crystal & symmetry & system & functional & remark & ΔE relative to the C2/m ordered structure (100% unlike pairs) [meV/atom] \\
\hline
Mg3Pb3Cu4In4 & Cm & Cm configuration, 88% heteroatomic pairs & DFT (PBEsol) & doubtful & 1.860 \\
K4CdZnSn2 & Cm & - & DFT (PBEsol) & - & 0.414 \\